We ran DFT-HSE06 on polar orthorhombic HfO2 (space group 29) with cation-site Er at 12.5% and compensating O vacancies on 3.12% of the O sublattice (stress-free, one quasi-random Hf28Er4O62 cell) (remark: not checked against measurements) and found that its Hill bulk modulus, B_H is 204 GPa and its arithmetic mean of the Voigt and Reuss shear moduli is 94 GPa.

We ran DFT-r2SCAN on phosphorus on Ru sites in the RuAl(110) / Ta-terminated WC-type TaN(0001) coincidence interface (substituting on the most compressed Ru site, one solute atom per 1.51 nm², matched at 6:10 surface cells, rotated by 24.7°, TaN strained by 1.6% and -0.5%) (remark: not checked against measurements; an idealized interface, with no sites tried inside the TaN; a lower, rearranged form isn't counted) and found that its solute binding energy relative to a substitutional site in bulk RuAl, negative if bound is 0.17 eV.